We ran HSE06 hybrid DFT on Zn migration by the interstitial mechanism in AlN (wurtzite, charge +2) (remark: this method missed its lab check) and found that its migration barrier in the (0 0 1) plane is 0.84 eV. We ran r2SCAN meta-GGA on SrAu₅(101̄0) in No. 191 (outermost layer SrAu, subsurface Au) and found that its WF is 3.44 eV. When the (001) surface of Nd3Pt7Sb4 in C2/m (ending in half a plane of Pt over Sb) is calculated with r2SCAN meta-GGA, the WF is 4.19 eV. When KMnF₄·H₂O(111̄) in No. 15 (outermost layer H, subsurface K) is calculated with r2SCAN+U, the direction-averaged surface stress (tensile positive) is 0.4 N/m.